Mg₄N₈Si₃Sn (C2), substitutional Ge impurity at the Si site (site 2 of 2), 1 in every 6 substituted / GGA-PBE / substitution energy 2.2 eV
rock-salt AlN, substitutional Mg impurity at the Al site, 1 in every 16 substituted / GGA-PBE (remark: doubtful: it includes the strain energy of another functional's geometry) / substitution energy 2.3 eV
Ge₂Ni₂Th (I4/mmm), substitutional Pb impurity at the Ge site, at a (001) biaxial strain of +0.75% (ordered structure's axes), site fraction 1/10 / PET-OMat-S (machine-learned potential) / substitution energy 1.5 eV
AlN₄Sc₃ (Pmmm), substitutional O impurity at the N site (site 2 of 3), biaxial ε_∥ = +0.75% in (100) ({110} in cubic indices), 1/16 substitution / GGA-PBEsol / substitution energy -3.1 eV
B₄MoV (Pmmm), substitutional Nb impurity at the vanadium site, 1 in every 4 substituted / GGA-PBEsol / substitution energy 0.1 eV
Al₃B₅N₈ (Cm), substitutional Ge impurity at the Al site (site 1 of 3), 1 in every 6 substituted / GGA-PBEsol / substitution energy 4.0 eV
PPd₃ (Pnma), substitutional As impurity at the P site, 1 in every 8 substituted / PET-OMAD-S (machine-learned potential) / substitution energy 0.8 eV
InPt₅Si (P4/mmm), substitutional C impurity at the Si site, 1 in every 4 substituted / LDA / substitution energy 5.0 eV
Al₇GaN₈ (Cmmm), substitutional Cd impurity at the Al site (site 1 of 4), 1 in every 14 substituted / PW91 (remark: doubtful: it includes the strain energy of another functional's geometry) / substitution energy 6.5 eV
α-Si3N4 (P31c), Ce substituting for Si (site 2 of 2), 1 in 12 / SCAN (remark: doubtful: it includes the strain energy of another functional's geometry) / substitution energy 2.6 eV
fluorite-type F₂Sr, substitutional Na impurity at the Sr site, 1 in every 8 substituted / r²SCAN / substitution energy 7.7 eV
Al₃AsInSb₃ (R3m), substitutional Hg impurity at the In site, 1 in every 4 substituted / PET-OMat-S (machine-learned potential) / substitution energy 0.6 eV
GaHg₂Pb₂Pt (R3̄m), substitutional Al impurity at the Pt site, 1 in every 4 substituted / r2SCAN+rVV10 (remark: doubtful: it includes the strain energy of another functional's geometry) / substitution energy 1.2 eV
hexagonal La₂O₃, substitutional N impurity at the O site (6-fold site), biaxial ε_∥ = +1.5% on (0001), doping level 1/18 / GGA-PBEsol / substitution energy 5.3 eV
GaMg₁₄Zn (Amm2), substitutional Au impurity at the Mg site (site 7 of 7), 1 in every 28 substituted / r2SCAN+D4 (remark: doubtful: it includes the strain energy of another functional's geometry) / substitution energy -1.4 eV
ClHZr₂ (P4̄m2), substitutional Hf impurity at the Zr site, 1 in every 16 substituted / MACE-MPA-0 (machine-learned potential) (remark: doubtful: it relaxed to a cell whose proportions differ from the given one's by over 8%) / substitution energy 0.1 eV
MgZnO2 (P3m1), Mn substituting for Zn, 1 in 9 / GGA-PBEsol (remark: doubtful) / substitution energy 0.5 eV
WMoTe4 (P-6m2), As substituting for Te (next to 3 Mo), 1 in 16 / MS2 (remark: doubtful: it includes the strain energy of another functional's geometry) / substitution energy 0.9 eV
HfO₄Sr₂ (Pbam), substitutional Ba impurity at the Sr site, 1 in every 8 substituted / LDA (remark: doubtful: it includes the strain energy of another functional's geometry) / substitution energy 0.7 eV
In₂N₅Sc₃ (R3̄m), substitutional Cd impurity at the In site, 1 in every 6 substituted / LDA / substitution energy 1.6 eV
CdCu₂Se₄Si (I4̄), substitutional Bi impurity at the Cd site, 1 in every 4 substituted / revPBE+D3(BJ) (remark: doubtful: it includes the strain energy of another functional's geometry) / substitution energy 2.3 eV
AuCo₇In₄ (P2/m), substitutional Zn impurity at the In site (next to 1 Au, 10 Co and 3 In), 1 in every 8 substituted / r²SCAN / substitution energy -0.6 eV
MoSi₆W₂ (C222), substitutional Mn impurity at the Mo site, 1 in every 4 substituted / GGA-PBEsol / substitution energy 1.0 eV
Ga₂N₅Sc₃ (C2/m), substitutional O impurity at the N site (next to 3 Ga and 3 Sc), 1 in every 15 substituted / GGA-PBE (remark: doubtful: it includes the strain energy of another functional's geometry) / substitution energy -2.5 eV
SrRuO3 (Imma), Ca substituting for Sr, 1 in 6 / LDA (remark: doubtful: it includes the strain energy of another functional's geometry) / substitution energy 0.1 eV
Hf3Ta3BC5 (P1), N substituting for C (site 1 of 5), 1 in 15 / GGA-PBEsol / substitution energy -1.4 eV
MoNbRu₂ (P4/mmm), substitutional vanadium impurity at the Nb site, 1 in every 8 substituted / GGA-PBE (remark: doubtful: it includes the strain energy of another functional's geometry) / substitution energy 0.0 eV
GeIrLa (I4₁md), substitutional Cd impurity at the Ir site, 1 in every 10 substituted / r2SCAN+rVV10 (remark: doubtful: it includes the strain energy of another functional's geometry) / substitution energy 1.0 eV
2H-S₂Ta (P6₃/mmc), substitutional Se impurity at the S site, 1 in every 16 substituted / optB88-vdW (remark: doubtful: it includes the strain energy of another functional's geometry) / substitution energy 0.7 eV
Se₄TaW (P6̄m2), substitutional As impurity at the Se site (next to 3 W), 1 in every 16 substituted / PET-OMat-S (machine-learned potential) (remark: doubtful: it includes the strain energy of another functional's geometry) / substitution energy 1.2 eV
Ga4Al2As5Sb (P3m1), Ge substituting for As (site 2 of 5), 1 in 15 / GGA-PBE (remark: doubtful) / substitution energy 1.3 eV
Al₂InN₅Sc₂ (R3m), substitutional Pb impurity at the In site, 1 in every 4 substituted / GGA-PBEsol / substitution energy 2.7 eV